{"formula": "BeSO4", "sg": "R32, rhombohedral", "measured": "BeSO4 (α, I-4): formation enthalpy = -288.05 kcal/mol (298 K)", "xc": "r2SCAN+rVV10", "formation energy [eV per atom]": -1.96}
{"formula": "Th7Sb6F10", "sg": "P-6, hexagonal", "xc": "DFT (r2SCAN)", "formation energy [eV per atom]": -2.83}
{"formula": "Sr2PtGe", "sg": "Amm2, orthorhombic", "xc": "r2SCAN+rVV10", "formation energy [eV per atom]": -0.79}
{"formula": "Ti21Mo7N30", "sg": "P-31m, trigonal", "xc": "DFT (r2SCAN)", "formation energy [eV per atom]": -1.51}
{"formula": "SrAgCuGeS4", "sg": "I-4, tetragonal", "xc": "HSE06+D3", "formation energy [eV per atom]": -0.92}
{"formula": "KLaCo4Ge2As2", "sg": "P4/mmm, tetragonal", "xc": "DFT (r2SCAN)", "formation energy [eV per atom]": -0.43}
{"formula": "Ti6PdAu", "sg": "F4_132, cubic", "xc": "DFT (r2SCAN)", "formation energy [eV per atom]": -0.37}
{"formula": "MgPdTe", "sg": "F-43m, cubic", "xc": "DFT (r2SCAN)", "formation energy [eV per atom]": -0.74}
{"formula": "NaBa6Nb(BO3)6", "sg": "R-3", "xc": "r2SCAN+rVV10", "formation energy [eV per atom]": -2.98}
{"formula": "Zr2Ge3", "sg": "Pmmn, orthorhombic", "xc": "DFT (r2SCAN)", "formation energy [eV per atom]": -0.72}
{"formula": "La2Sn3N6", "sg": "C2/m, monoclinic", "xc": "DFT (r2SCAN)", "formation energy [eV per atom]": -0.40}
{"formula": "MgCdZn2Se4", "sg": "I-4, tetragonal", "xc": "r2SCAN+rVV10", "formation energy [eV per atom]": -0.95}
{"formula": "CoSbS3", "sg": "R-3, rhombohedral", "xc": "DFT (r2SCAN)", "formation energy [eV per atom]": -0.32}
{"formula": "Na4LiF5", "sg": "I4/m, tetragonal", "xc": "r2SCAN+rVV10", "formation energy [eV per atom]": -3.00}
{"formula": "Ti14W4B4C17", "sg": "R-3m, rhombohedral", "xc": "DFT (r2SCAN)", "formation energy [eV per atom]": -0.78}
{"formula": "Y3Ta12NbO36", "sg": "P1, triclinic", "xc": "r2SCANh", "formation energy [eV per atom]": -3.22}